DFT results

- CuTaSi₂ (P4/nmm): r2SCAN bulk elastic modulus 181 GPa
- Pd₂Si (R-3m): r2SCAN bulk elastic modulus 161 GPa
- GaTiIr₂ (I4/mmm): r2SCAN bulk elastic modulus 253 GPa
- Nb2FeRuAs2 (Pm): r2SCAN bulk elastic modulus 199 GPa
- Zr₃HfSc₄ (Pmn2₁): r2SCAN bulk elastic modulus 75 GPa
- TiMg₁₄Ca (P-6m2): r2SCAN bulk elastic modulus 39 GPa
- AgCa₃C (P-1): r2SCAN bulk elastic modulus 24 GPa
- Sb₄Se₃ (R-3m): r²SCAN+rVV10 bulk elastic modulus 36 GPa